Simulation summary

DD-r2SCANH run on NaHg2GaS4 (#121), +0.75% equibiaxial strain in (001) finished: calculated band gap = 1.8 eV